Computed values

tetragonal Np$_{2}$Ni$_{2}$In (space group P4/mbm, no. 127), ε_[110] = +1.2%, uniaxial | PBEsol (remark: not the ground state) | volume 18 Å^3/atom
rhombohedral Sr$_{2}$CoGe (space group R3m, no. 160), ε_[0001] = +2%, uniaxial | HSE06 | density of states within about 0.2 eV of the Fermi energy 0.785 states/eV per atom
orthorhombic NiPtCuAl$_{3}$ (space group Pmm2, no. 25) | PET-OMat-S (machine-learned potential) | volume 16 Å^3/atom
rhombohedral Ti$_{2}$Au$_{2}$C (space group R$\bar{3}$m, no. 166) | vdW-DF3-opt2 | formation energy -0.6 eV atom⁻¹